| Formula | Symmetry | Functional | Drude plasma frequency [eV] |
|---|---|---|---|
| Mo4TcSiB2 | No. 140 | r²SCAN, from the optical spectrum | 4.59 |
| LuPdIn | P-62m | r²SCAN, from the optical spectrum | 4.06 |